Calculated properties

| crystal | symmetry | system | functional | remark | result |
|---|---|---|---|---|---|
| ScVSb | - | (001)-oriented film, about 13 Å thick, orientation given in the ordered crystal's axes, with zirconium in place of the outermost scandium | PBEsol | - | mean distance to the nearest neighbour 2.717 Å; height between the outermost atoms 11.18 Å; distance from a replaced site to the nearest atom of the rest of the film 2.840 Å |
| triclinic BaCu2Sb2Se6 | P-1, #2 | (010) facet, thickness t = 20.4 Å | HISS | - | calculated smallest direct gap 1.653 eV |
| monoclinic WTiSiGe3 | C2, #5 | - | rev-vdW-DF2 | - | density of states within about 0.4 eV of the Fermi level 0.390 states/eV per atom |
| Sc9Ni3PtAu5 | Cm | far pair | HSE06 | doubtful: it includes the strain energy of another functional's geometry | interaction energy of the pair (negative for attraction) -0.132 eV |
| rhombohedral SrNiCu2Ga4 | R-3m, #166 | (10-10) facet, thickness t = 3.6 Å | r2SCAN | - | surface energy 1.1 J/m2 |
| Cd3HgSe4 | Pmc21 | (110) surface, 11.3 Å film | HSE12s | - | calculated smallest direct gap 1.989 eV |
| hexagonal Ti2Sn | P6_3/mmc, #194 | Bi_Sn, 1/12 substitution | HSE06 | doubtful: the average over energy may be far from the value at the Fermi level itself, and can even change the other way | density of states within about 0.4 eV of the Fermi level 0.574 states/eV per atom |
| hexagonal silver aluminium oxide | P6_3/mmc, #194 | Cr_Ag, 1/8 substitution | PBEsol | - | substitution energy 0.2 eV |
| monoclinic TaPtGe | P2_1/m, #11 | - | PBEsol | - | bulk modulus 200 GPa |
| tetragonal Ca3Cu2O4Br2 | I4/mmm, #139 | free-standing 2D crystal, 2 layers thick | rVV10 | - | density of states within about 0.2 eV of the Fermi level 0.152 states/eV per atom |
| cubic Li8Rh4AlGa3 | P-43m, #215 | - | r2SCAN | - | density of states within about 0.4 eV of the Fermi level 0.289 states/eV per atom; energy of mixing from Li2RhGa and Li2RhAl in the F-43m structure -0.867 meV/atom |
| TiMoSe4 | - | As_Se (next to 1 Mo and 2 Ti) in a sheet, 12.5% As doping | HSE06 | doubtful | work function 5.6 eV |
| trigonal Li6NCl3 | P-3m1, #164 | (11-20) facet, thickness t = 3.6 Å | r2SCAN | - | ionization energy 3.2 eV |
| tetragonal Ag9In2Ga | P4/mmm, #123 | In_i (q = 0), 24-atom host supercell | r2SCAN | doubtful | density of states within about 0.4 eV of the Fermi level 0.259 states/eV per atom |
| ε-indium(II) selenide | - | Nb_Se (site 2 of 2), 1/16 substitution | LDA | doubtful: the moment doesn't fit the electron count, so bands are partly filled on this k-mesh | net spin moment of the cell 0.661 μB; largest spin moment on one atom 0.362 μB |
| MnFe3PtNi3 | Imm2 | (100) surface, 8.9 Å film | r2SCAN | - | work function 4.5 eV |
| monoclinic ZrPdGe | P2_1/m, #11 | - | PET-OMAD-S (machine-learned potential) | - | lowest optical phonon at the zone centre (negative if imaginary) 73.97 cm⁻¹ |
| tetragonal Y2SbTe | P4/mmm, #123 | (110) facet, thickness t = 15.3 Å | HSE06 | doubtful | density of states within about 0.2 eV of the Fermi level 0.365 states/eV per atom |
| hexagonal Y5Ge3C | P6_3/mcm, #193 | Zn_Ge, 1/12 substitution | r2SCAN | - | density of states within about 0.4 eV of the Fermi level 0.417 states/eV per atom |
| monoclinic Sc2InAl5N8 | Pm, #6 | - | vdW-DF3-opt1 | - | calculated widest gap near the Fermi level 2.830 eV; calculated gap between filled and empty levels 2.830 eV |
| orthorhombic TaIr5 | Cmmm, #65 | (010) facet, thickness t = 5.8 Å | HSE03 | - | calculated band gap 0.0 eV |
| monoclinic Ga2BAs2Sb | Cm, #8 | C_B, 1/5 substitution | r2SCAN | - | lattice constant a 6.810 Å; lattice constant b 11.60 Å; lattice constant c 3.924 Å; mean distance from the doped site to its 4 nearest neighbours 2.190 Å; change in volume per atom 0.022 % |
| rhombohedral ScMoO2 | R-3m, #166 | (11-20) facet, thickness t = 9.1 Å | HSE06 | doubtful: a missing or small moment may come from starting with too little spin, or none | work function 2.3 eV |
| cubic La2RuPd | Fm-3m, #225 | Pd_La (q = 0), 32-atom supercell, referenced to the pure elements | r2SCAN | - | defect formation energy 1.9 eV |